hexagonal HfTaN2 (No. 187), +1% uniaxial strain along [0001]
functional: PBEsol
density of states within about 0.2 eV of the Fermi level: 0.307 states/eV per atom
mean Fermi velocity: 5.028 10⁵ m/s
energy relative to the unstrained cell: 1.691 meV/atom
uniaxial stress, positive in tension: 5.248 GPa

trigonal HfTiRuN3 (No. 156)
functional: PBEsol
formation energy: -1.15 eV per atom

tetragonal InGaBi2 (No. 123), +1.5% biaxial strain in the (001) plane
functional: PBE
volume: 28.5 Å³ per atom

Y2Sc5N7 (Immm)
functional: MACE-MPA-0 (machine-learned potential)
lowest optical phonon at the zone centre (negative if imaginary): 113.4 cm⁻¹

cubic TaAl2 (No. 225), on the lattice of MoAl2
functional: r²SCAN
density of states within about 0.2 eV of the Fermi level: 0.905 states/eV per atom
mean Fermi velocity: 4.090 10⁵ m/s

tetragonal Cd5Se4Te (No. 119)
functional: revPBE+D3(BJ)
elastic Debye temperature: 157.5 K

monoclinic GeSi3 (No. 10), +2.4% biaxial strain in the (001) plane, other dimensions held
functional: PBEsol
lowest optical phonon at the zone centre (negative if imaginary): 76.91 cm⁻¹

hexagonal Zr6NiTe2 (No. 189), -1.6% biaxial strain in the (10-10) plane
functional: LDA
density of states within about 0.2 eV of the Fermi level: 0.621 states/eV per atom
energy relative to the unstrained cell: 7.805 meV/atom
mean in-plane stress, positive in tension: -3.911 GPa

tetragonal In2ScAlO6 (No. 123), on the lattice of Bi2ScAlO6
functional: PBE
density of states within about 0.2 eV of the Fermi level: 0.417 states/eV per atom

cubic titanium orthosilicate (TiSiO4) (No. 216)
functional: MACE-MPA-0+D3(BJ) (machine-learned potential)
lowest optical phonon at the zone centre (negative if imaginary): -76.32 cm⁻¹

ThCdSe3 (Cmcm)
functional: SevenNet-l3i5 (machine-learned potential)
remark: without LO-TO splitting
highest zone-center phonon: 207 cm⁻¹

tetragonal GeSi5N8 (No. 82)
functional: PBE
theoretical band gap: 3.54 eV